Calculated properties

When VTiCuS₄ (Pmma, No. 51) is calculated with r²SCAN, the number of electrons in occupied 3p states per S atom is 4.7 and the centroid of the occupied S 3p PDOS (EF = 0) is -3.83 eV.
We ran r²SCAN on Sc2Rh2Ga (Immm) and found that its number of electrons in occupied 4p states per Ga atom is 2.4 and its centroid of the occupied Ga 4p PDOS (EF = 0) is -3.25 eV.